Calculations on Br2 Ge1 I2 Rb2 in #139 with vdW-DF3-opt2 yield a ΔHf of -1.41 eV/atom.

Calculations on Hf2 Rh2 Zn1 in #71 with SOGGA yield a ΔHf of -0.65 eV/atom.

With LAK, we obtain for Ge1 Pt6 Ta1 in #123 (remark: doubtful: it includes the strain energy of another functional's geometry) a ΔHf of -0.42 eV/atom.

With vdW-DF2, we obtain for Ba1 Fe1 La1 O6 Ti1 in #82 (remark: not the ground state; doubtful: it includes the strain energy of another functional's geometry) a ΔHf of -3.09 eV/atom.

Calculations on B1 C1 Ni2 in #9 with DFT (r2SCAN) yield a ΔHf of 0.19 eV/atom.

Calculations on Cs2CrV2O8 in Pba2 with PBE+U yield a ΔHf of -2.30 eV/atom.

Calculations on Mg2 Si1 Te4 in #121 with SevenNet-l3i5+D3(BJ) (machine-learned potential) yield a ΔHf of -0.45 eV/atom.

With vdW-DF2, we obtain for Ag1 Sr1 Zn1 in #189 (remark: doubtful: it relaxed to a cell whose proportions differ from the given one's by over 8%) a ΔHf of -0.42 eV/atom.

With DFT (PBEsol), we obtain for Fe4 Ge1 P3 Sr2 in #38 a ΔHf of -0.75 eV/atom.

Calculations on C1 Mg1 Sc3 in #65 with DFT (PBEsol) yield a ΔHf of -0.33 eV/atom.

With DFT (PBEsol), we obtain for Co2 Ni7 Pt2 in #12 a ΔHf of -0.03 eV/atom.

Calculations on Ge2 O7 Sr3 in #139 with LAK (remark: doubtful: it includes the strain energy of another functional's geometry) yield a ΔHf of -2.60 eV/atom.